DFT-r2SCAN run on Sr2GeSe2S2 (space group Ama2) finished: lattice thermal conductivity along the most conductive direction at 300 K (BTE, r2SCAN) = 0.93 W/m-K
r²SCAN+rVV10 run on PdTeICl (space group P-1) finished: lattice thermal conductivity along the most conductive direction at 300 K (BTE, r2SCAN) = 3.20 W/m-K
r²SCAN+rVV10 run on Cu2HgSiSe4 (space group I-42m) finished: lattice thermal conductivity along the most conductive direction at 300 K (BTE, r2SCAN) = 1.44 W/m-K
DFT-r2SCAN run on CaAgAs (space group Pnma) finished: lattice thermal conductivity along the most conductive direction at 300 K (BTE, r2SCAN) = 1.34 W/m-K
r²SCAN+rVV10 run on inverse spinel Zn2SnO4 (space group Imma) finished: lattice thermal conductivity along the most conductive direction at 300 K (BTE, r2SCAN) = 16.35 W/m-K
r²SCAN+rVV10 run on chalcopyrite AgGaS2 (space group I-42d) finished: lattice thermal conductivity along the most conductive direction at 300 K (BTE, r2SCAN) = 0.97 W/m-K
DFT-r2SCAN run on ordered Mg0.5Cd0.25Zn0.25Se (space group I-42m) finished: lattice thermal conductivity along the most conductive direction at 300 K (BTE, r2SCAN) = 8.10 W/m-K
DFT-r2SCAN run on spinel AgIn5S8 finished: lattice thermal conductivity along the most conductive direction at 300 K (BTE, r2SCAN) = 2.29 W/m-K
DFT-r2SCAN run on Al2Te3 (aluminum telluride) (space group Cc) finished: lattice thermal conductivity along the most conductive direction at 300 K (BTE, r2SCAN) = 4.25 W/m-K
DFT-r2SCAN run on BaSe2S (space group P21), temperature: 300 finished: lattice thermal conductivity along the most conductive direction at 300 K (BTE, r2SCAN) = 1.32 W/m-K, r2SCAN-BTE orientationally averaged lattice thermal conductivity at 300 K in the isotopically pure limit = 1.28 W/m-K, relative weight of four-phonon processes in the scattering of heat-conducting phonons at 300 K (r2SCAN Boltzmann transport) = 7.3 %, phonon mean free path at 50% cumulative lattice thermal conductivity at 300 K (BTE, r2SCAN) = 20.7 nm, phononic thermal conductivity κph parallel to the crystallographic a axis at 300 K from the BTE at the r2SCAN level = 1.32 W/m-K, b-axis lattice thermal conductivity at 300 K from the Boltzmann transport equation with r2SCAN = 1.30 W/m-K
r²SCAN+rVV10 run on Y2GaS (space group Cmcm), temperature: 300, grain: 1 (remark: without scattering by electrons; metallic, and in good metals electrons carry most of the heat; the lattice part leaves out scattering by electrons, so may be too high) finished: lattice thermal conductivity along the most conductive direction at 300 K (BTE, r2SCAN) = 16.52 W/m-K, r2SCAN-BTE orientationally averaged lattice thermal conductivity at 300 K in the isotopically pure limit = 12.44 W/m-K, phononic thermal conductivity κph parallel to the crystallographic a axis at 300 K from the BTE at the r2SCAN level = 13.52 W/m-K, b-axis lattice thermal conductivity at 300 K from the Boltzmann transport equation with r2SCAN = 6.68 W/m-K, phonon thermal conductivity along the c axis at 300 K from r2SCAN Boltzmann transport calculations = 16.52 W/m-K
r²SCAN+rVV10 run on ZnInAsTe (space group R3m) finished: lattice thermal conductivity along the most conductive direction at 300 K (BTE, r2SCAN) = 13.22 W/m-K
DFT-r2SCAN run on β-strontium orthosilicate (space group P21/c) finished: lattice thermal conductivity along the most conductive direction at 300 K (BTE, r2SCAN) = 2.28 W/m-K
DFT-r2SCAN run on AcSiSe3 (space group P21/c) finished: lattice thermal conductivity along the most conductive direction at 300 K (BTE, r2SCAN) = 1.47 W/m-K
DFT-r2SCAN run on Na4Sr2MgSi2N6 (space group C2/m) finished: lattice thermal conductivity along the most conductive direction at 300 K (BTE, r2SCAN) = 7.00 W/m-K
r²SCAN+rVV10 run on KYTe2 (space group R-3m) finished: lattice thermal conductivity along the most conductive direction at 300 K (BTE, r2SCAN) = 4.20 W/m-K, gain in phonon thermal conductivity at 300 K on removing isotope scattering (r2SCAN with a dispersion correction) = 2.0 %
DFT-r2SCAN run on CuBe2GaSe4 (space group I-42m) finished: lattice thermal conductivity along the most conductive direction at 300 K (BTE, r2SCAN) = 17.75 W/m-K
DFT-r2SCAN run on Al2O3 (aluminum oxide) (space group Pna21), temperature: 300, grain: 20 finished: lattice thermal conductivity along the most conductive direction at 300 K (BTE, r2SCAN) = 10.17 W/m-K, r2SCAN-BTE orientationally averaged lattice thermal conductivity at 300 K in the isotopically pure limit = 8.34 W/m-K, relative weight of four-phonon processes in the scattering of heat-conducting phonons at 300 K (r2SCAN Boltzmann transport) = 12.6 %, phonon mean free path at 50% cumulative lattice thermal conductivity at 300 K (BTE, r2SCAN) = 31.5 nm, phononic thermal conductivity κph parallel to the crystallographic a axis at 300 K from the BTE at the r2SCAN level = 10.17 W/m-K, b-axis lattice thermal conductivity at 300 K from the Boltzmann transport equation with r2SCAN = 8.14 W/m-K [measured: Al2O3 (corundum, R-3c): thermal conductivity 0.3 W/(cm K), or 30 W/(m K) (in the basal plane, 298 K)]
r²SCAN+rVV10 run on CuIn5S8 (space group C2), temperature: 300 finished: lattice thermal conductivity along the most conductive direction at 300 K (BTE, r2SCAN) = 4.90 W/m-K, r2SCAN-BTE orientationally averaged lattice thermal conductivity at 300 K in the isotopically pure limit = 4.37 W/m-K, relative weight of four-phonon processes in the scattering of heat-conducting phonons at 300 K (r2SCAN Boltzmann transport) = 14.9 %, phonon mean free path at 50% cumulative lattice thermal conductivity at 300 K (BTE, r2SCAN) = 80.8 nm, phononic thermal conductivity κph parallel to the crystallographic a axis at 300 K from the BTE at the r2SCAN level = 4.18 W/m-K, b-axis lattice thermal conductivity at 300 K from the Boltzmann transport equation with r2SCAN = 4.90 W/m-K
DFT-r2SCAN run on Ga2Ge2Se5 (space group Pna21) finished: lattice thermal conductivity along the most conductive direction at 300 K (BTE, r2SCAN) = 2.58 W/m-K
DFT-r2SCAN run on ordered Mg0.25Hg0.5Cd0.25Te (space group I-4), temperature: 300 finished: lattice thermal conductivity along the most conductive direction at 300 K (BTE, r2SCAN) = 0.76 W/m-K, r2SCAN-BTE orientationally averaged lattice thermal conductivity at 300 K in the isotopically pure limit = 0.71 W/m-K, relative weight of four-phonon processes in the scattering of heat-conducting phonons at 300 K (r2SCAN Boltzmann transport) = 33.6 %, phonon mean free path at 50% cumulative lattice thermal conductivity at 300 K (BTE, r2SCAN) = 50.7 nm, phononic thermal conductivity κph parallel to the crystallographic a axis at 300 K from the BTE at the r2SCAN level = 0.69 W/m-K, b-axis lattice thermal conductivity at 300 K from the Boltzmann transport equation with r2SCAN = 0.69 W/m-K
DFT-r2SCAN run on zinc-blende beryllium telluride finished: lattice thermal conductivity along the most conductive direction at 300 K (BTE, r2SCAN) = 77.55 W/m-K
DFT-r2SCAN run on Cu2ZnSiS4 (copper zinc silicon sulfide) (space group Pmn21) finished: lattice thermal conductivity along the most conductive direction at 300 K (BTE, r2SCAN) = 8.38 W/m-K
DFT-r2SCAN run on Zn2GeS4 (space group I-4), temperature: 300, grain: 20 finished: lattice thermal conductivity along the most conductive direction at 300 K (BTE, r2SCAN) = 11.40 W/m-K, r2SCAN-BTE orientationally averaged lattice thermal conductivity at 300 K in the isotopically pure limit = 11.58 W/m-K, relative weight of four-phonon processes in the scattering of heat-conducting phonons at 300 K (r2SCAN Boltzmann transport) = 6.4 %, phonon mean free path at 50% cumulative lattice thermal conductivity at 300 K (BTE, r2SCAN) = 146.5 nm, phononic thermal conductivity κph parallel to the crystallographic a axis at 300 K from the BTE at the r2SCAN level = 11.40 W/m-K, b-axis lattice thermal conductivity at 300 K from the Boltzmann transport equation with r2SCAN = 11.40 W/m-K